{"compound": "cubic Laves phase TaCr2", "system": "substitutional rhenium on the tantalum site (ReTa), substitution level 1/8", "method": "HSE12s", "N(E) within ~0.4 eV of E_F [states/eV per atom]": 0.704}
{"compound": "tetraberyllium boride", "space_group": "#129", "method": "r2SCAN", "N(E) within ~0.4 eV of E_F [states/eV per atom]": 0.084}
{"compound": "Ti3Cu4Al", "space_group": "Pmm2", "system": "Fe substituting for Cu (site 3 of 3), 1 in 16", "method": "r²SCAN+rVV10", "N(E) within ~0.4 eV of E_F [states/eV per atom]": 0.673, "spin polarisation near the Fermi level [%]": -4.63, "total magnetic moment per cell [μB]": 2, "largest atomic spin magnetic moment [μB]": 2.330}
{"compound": "BaZnIn6", "space_group": "P4/mmm", "method": "r2SCAN", "N(E) within ~0.4 eV of E_F [states/eV per atom]": 0.290}
{"compound": "Hf3Zr3GaBi2", "space_group": "P-62m", "method": "HSEsol", "N(E) within ~0.4 eV of E_F [states/eV per atom]": 0.302}
{"compound": "Co3Al3Si", "space_group": "#166", "system": "neutral silicon interstitial (Si_i), 28 atoms/cell", "method": "r²SCAN+rVV10", "N(E) within ~0.4 eV of E_F [states/eV per atom]": 0.373, "spin polarisation near the Fermi level [%]": 6.86, "largest atomic spin magnetic moment [μB]": 0.681}
{"compound": "Ta3B2", "space_group": "#127", "method": "PBEsol", "N(E) within ~0.4 eV of E_F [states/eV per atom]": 0.289}
{"compound": "Pt5S4Se3Te3", "space_group": "P3m1", "system": "neutral Te-on-S antisite (site 3 of 4), 45-atom cell", "method": "rVV10", "N(E) within ~0.4 eV of E_F [states/eV per atom]": 0.322}
{"compound": "Ba2Zn4Ga3Si", "space_group": "#115", "system": "neutral vacant gallium site (VGa) (4-fold site), 30 atoms/cell", "method": "r²SCAN+SOC", "N(E) within ~0.4 eV of E_F [states/eV per atom]": 0.409}
{"compound": "Cr12SnSi3", "space_group": "#202", "method": "r2SCAN", "N(E) within ~0.4 eV of E_F [states/eV per atom]": 0.659, "enthalpy of mixing ΔH_mix from the Pm-3n end members Cr3Si and Cr3Sn [meV/atom]": 10.18}
{"compound": "Nb2Mn3Ge", "space_group": "P63/mmc", "system": "Bi substituting for Ge, 16.7% Bi", "method": "HSE06", "remark": "doubtful: the cell isn't fully relaxed", "N(E) within ~0.4 eV of E_F [states/eV per atom]": 0.562, "spin polarisation near the Fermi level [%]": 14.72, "total magnetic moment per cell [μB]": 60.76, "largest atomic spin magnetic moment [μB]": 3.967}
{"compound": "Hf3TiN4", "space_group": "#65", "system": "neutral vacant titanium site (VTi), 32 atoms/cell", "method": "r2SCAN", "N(E) within ~0.4 eV of E_F [states/eV per atom]": 0.294}